PBEsol predicts that elpasolite AlNaRb2F6 (remark: without LO-TO splitting) has a top zone-centre optical mode of 561 cm⁻¹. r²SCAN predicts that CoCN2 (P63/mmc) (-3% biaxial strain in the (0001) plane) (remark: without LO-TO splitting) has a top zone-centre optical mode of 1991 cm⁻¹. PBEsol predicts that Zr2N2O (I4/mmm) (remark: without LO-TO splitting) has a top zone-centre optical mode of 757 cm⁻¹. HISS gives SnSbAsO6 (P312) (remark: without LO-TO splitting) a top zone-centre optical mode of 747 cm⁻¹. r²SCAN gives CuSrSbF (P4/nmm) (remark: without LO-TO splitting) a top zone-centre optical mode of 305 cm⁻¹. PBEsol gives MgZr2Rh (P4mm) (at 1.5 GPa) (remark: without LO-TO splitting) a top zone-centre optical mode of 291 cm⁻¹. LDA gives antiperovskite ZnNi3C (biaxially strained by +1.6% in the (001) plane) (remark: without LO-TO splitting) a top zone-centre optical mode of 717 cm⁻¹. r²SCAN predicts that ordered In0.25Ga0.25Al0.5N (I-4) (remark: without LO-TO splitting) has a top zone-centre optical mode of 724 cm⁻¹. PET-OMat-S (machine-learned potential) gives CuPdRhZr (Pmmm) (remark: without LO-TO splitting) a top zone-centre optical mode of 211 cm⁻¹. SevenNet-l3i5 (machine-learned potential) predicts that Cu2AlSi (Fm-3m) (remark: without LO-TO splitting) has a top zone-centre optical mode of 269 cm⁻¹. r²SCAN gives Au5Mn (P-62m) (+4.5% shear deformation between [0001] and [1-100]) (remark: without LO-TO splitting) a top zone-centre optical mode of 165 cm⁻¹. PBEsol predicts that ordered In0.5Al0.5BP2 (Pmm2) (at a pressure of 7.5 GPa) (remark: without LO-TO splitting) has a top zone-centre optical mode of 683 cm⁻¹. HISS gives Ag2MgSiTe4 (I-4) (remark: without LO-TO splitting) a top zone-centre optical mode of 364 cm⁻¹. HSE06 gives PdGe (P2_13) (at a pressure of 10 GPa) (remark: without LO-TO splitting) a top zone-centre optical mode of 207 cm⁻¹. PBEsol gives Hg2PdRb2Cl8 (C2/m) (+2.25% shear deformation between [010] and [001]) (remark: without LO-TO splitting) a top zone-centre optical mode of 339 cm⁻¹. rVV10 gives VCu2TeS3 (Cm) (biaxially strained by +1.5% in the (001) plane) (remark: without LO-TO splitting) a top zone-centre optical mode of 442 cm⁻¹. r²SCAN gives FeAuF6 (R-3) (+1.6% biaxial strain in the (10-10) plane, other dimensions held) (remark: without LO-TO splitting) a top zone-centre optical mode of 508 cm⁻¹. r²SCAN gives PdMo2Si3 (Amm2) (same cell size and shape as Mo2GeSi3) (remark: without LO-TO splitting) a top zone-centre optical mode of 345 cm⁻¹. HSE06 gives AlCs2Cl5 (P4/mmm) (remark: without LO-TO splitting) a top zone-centre optical mode of 383 cm⁻¹. LDA predicts that ordered Cd0.75Zn0.25S0.75Te0.25 (P3m1) (remark: without LO-TO splitting) has a top zone-centre optical mode of 327 cm⁻¹. HSE06 gives PtS (P4_2/m) (remark: without LO-TO splitting) a top zone-centre optical mode of 451 cm⁻¹. r²SCAN+D3(BJ) gives Pd3SeS5 (P3m1) (remark: without LO-TO splitting) a top zone-centre optical mode of 328 cm⁻¹. PBEsol predicts that ordered BaSe0.5Te0.5 (R-3m) (same cell size and shape as Pb2SeTe) (remark: without LO-TO splitting) has a top zone-centre optical mode of 154 cm⁻¹. PET-OMat-S (machine-learned potential) gives Sn2CdPbS4 (C2/m) (remark: without LO-TO splitting) a top zone-centre optical mode of 236 cm⁻¹. MACE-MPA-0 (machine-learned potential) predicts that NiLa2Sb (Amm2) (same cell size and shape as Sc2NiSb) (remark: without LO-TO splitting) has a top zone-centre optical mode of 292 cm⁻¹. r²SCAN gives Pb3Au6Nb2Ta (Cmmm) (remark: without LO-TO splitting) a top zone-centre optical mode of 191 cm⁻¹. MACE-MPA-0 (machine-learned potential) gives AuYO2 (R-3m) (remark: without LO-TO splitting) a top zone-centre optical mode of 619 cm⁻¹. PBEsol predicts that NiV (P4/mmm) (remark: without LO-TO splitting) has a top zone-centre optical mode of 283 cm⁻¹. PET-OMAD-S (machine-learned potential) gives Sn2Cd2HgTe5 (Imm2) (same cell size and shape as HgPb2Sn2Te5) (remark: without LO-TO splitting) a top zone-centre optical mode of 100 cm⁻¹. r²SCAN predicts that V8Ir (I4/mmm) (remark: without LO-TO splitting) has a top zone-centre optical mode of 345 cm⁻¹. GFN1-xTB (tight binding) predicts that ordered Ga0.75Al0.25P (Cm) (remark: without LO-TO splitting) has a top zone-centre optical mode of 392 cm⁻¹. HSE06 gives BiCu4Pd (F-43m) (same cell size and shape as PdCu4Sb) (remark: without LO-TO splitting) a top zone-centre optical mode of 311 cm⁻¹.